At the GGA-PBE level, a Ga dopant on a Li site (site 2 of 2) in NaBaLi4Si2 (#25) (25% Ga) shows a lattice constant a of 4.502 Å, a lattice constant b of 5.994 Å, a lattice constant c of 6.653 Å, a mean distance from the doped site to its 6 nearest neighbours of 2.712 Å and a change in volume per atom of -2.511 %.